According to optPBE-vdW, a neutral Si-on-Ge antisite (SiGe) in tetragonal Si5CGe4 (space group I-4) (40-atom cell, μ_i = μ_i(pure element)) (remark: doubtful: it includes the strain energy of another functional's geometry) has a formation energy of -0.12 eV. At the hybrid DFT (HSE06) level, a neutral Ti-on-Pt antisite (TiPt) in tetragonal TiPt (space group P4/mmm) (Ti-rich environment, 32 atoms per supercell) (remark: doubtful: it includes the strain energy of another functional's geometry) shows a formation energy of -0.42 eV. According to DFT (PBEsol), a neutral native Hg interstitial (Hg_i) in orthorhombic CdHg2Te3 (space group Pmm2) (24-atom cell, μ_i = μ_i(pure element)) has a formation energy of 1.21 eV. According to MACE-MPA-0 (machine-learned potential), a neutral vacancy on the O sublattice (VO) (site 1 of 3) in Ruddlesden-Popper SrSm2Al2O7 (48-atom cell, μ_i = μ_i(pure element)) has a formation energy of 6.88 eV. At the r²SCAN+rVV10 level, a neutral interstitial Li atom (Li_i) in rhombohedral CsICl6 (space group R-3m) (32-atom cell, μ_i = μ_i(pure element)) (remark: doubtful: the cell's symmetry or starting geometry may have kept it from a lower structure) shows a formation energy of -2.44 eV. According to SevenNet-l3i5 (machine-learned potential), a neutral Al-on-Ga antisite (9-fold site) in Sc4Ga5Al (space group P4/m) (30-atom cell, from the pure elements) has a formation energy of 0.34 eV. At the r²SCAN+D4 level, a neutral Br vacancy in Cs2TeCl4Br2 (space group I4/mmm) (36-atom cell, from the pure elements) shows a formation energy of 1.85 eV. At the DFT (r2SCAN) level, a neutral vacancy on the Ta sublattice (VTa) in orthorhombic bismuth tantalate (BiTaO4) (space group Pnc2) (24-atom cell, μ_i = μ_i(pure element)) shows a formation energy of 15.04 eV.